Calculated properties

We ran r2SCAN on Ti6Ni2N (space group C2/m) and found that its mean atomic volume is 14 Å^3/atom.

When CrMnRh2 (space group P4/mmm) is calculated with r2SCAN, the Vzz(Cr) is -0.71 ×10²¹ V/m², the chromium electric field gradient (EFG) asymmetry parameter is 0.00, the absolute value of eQV_zz/h at the chromium nucleus is 2.57 MHz, the highest-frequency Cr NQR line is 1.29 MHz, the Vzz(Mn) is -0.71 ×10²¹ V/m² and the manganese electric field gradient (EFG) asymmetry parameter is 0.00.

When Yb4As2O (space group I4/mmm) is calculated with r2SCAN, the Vzz(As) is -5.55 ×10²¹ V/m², the arsenic electric field gradient (EFG) asymmetry parameter is 0.00, the absolute value of eQV_zz/h at the arsenic nucleus is 41.7 MHz, the highest-frequency As NQR line is 20.9 MHz, the Vzz(O) is 3.85 ×10²¹ V/m² and the oxygen electric field gradient (EFG) asymmetry parameter is 0.00.

When YScZn2 (space group P4/mmm) is calculated with r2SCAN, the mean atomic volume is 21 Å^3/atom.

We ran r2SCAN on bcc dysprosium and found that its 400–700 nm absorption cross section per volume of a sphere in water in the small-particle limit is 18 μm²/μm³ and its 700–1350 nm absorption cross section per volume of a sphere in water in the small-particle limit is 10 μm²/μm³.

We ran r²SCAN+rVV10 on KAuI2Br (space group I4/mmm) and found that its Vzz(K) is -0.113 ×10²¹ V/m², its potassium electric field gradient (EFG) asymmetry parameter is 0.00, its absolute value of eQV_zz/h at the potassium nucleus is 0.165 MHz, its highest-frequency K NQR line is 0.083 MHz, its Vzz(I) is 81.0 ×10²¹ V/m² and its iodine electric field gradient (EFG) asymmetry parameter is 0.04.

We ran r2SCAN on the Mössbauer signal from 119Sn nuclei in Nb2Ir2SnSi (space group Pm) and found that its site-averaged isomer shift δIS (CaSnO3 or SnO2 reference) is 1.39 mm/s.

We ran r2SCAN on Rh6Zn5Ge (space group Cmmm) and found that its per-atom electron population of the occupied Ge(4p) states is 2.9 and its normalized first moment of the occupied Ge 4p projected density of states about EF is -4.47 eV.

We ran r2SCAN on Pd9PtSb2 (space group P4/mmm) and found that its ⟨V_Bader⟩(Pd) is 15.4 Å^3, its ⟨V_Bader⟩(Pt) is 17.6 Å^3 and its ⟨V_Bader⟩(Sb) is 16.8 Å^3.

When Ti2GaAl (space group P4/mmm) is calculated with r2SCAN, the G is 80.1 GPa, the tensile modulus is 198 GPa, the negative ratio of transverse to axial strain is 0.24, the density ρ is 5.09 g cm⁻³, the inverse volume compressibility is 125 GPa and the universal anisotropy index A^U is 0.68.

We ran r2SCAN on Mg3Ru2RhSn3 (space group P-62m) and found that its 400–700 nm absorption cross section per volume of a sphere in water in the small-particle limit is 17 μm²/μm³ and its 700–1350 nm absorption cross section per volume of a sphere in water in the small-particle limit is 6.9 μm²/μm³.

When Rb2MnCrS4 (space group Fddd) is calculated with r²SCAN+rVV10, the Vzz(Rb) is 1.77 ×10²¹ V/m², the rubidium electric field gradient (EFG) asymmetry parameter is 0.43, the absolute value of eQV_zz/h at the rubidium nucleus is 5.72 MHz, the highest-frequency Rb NQR line is 2.95 MHz, the Vzz(Mn) is -3.34 ×10²¹ V/m² and the manganese electric field gradient (EFG) asymmetry parameter is 0.04.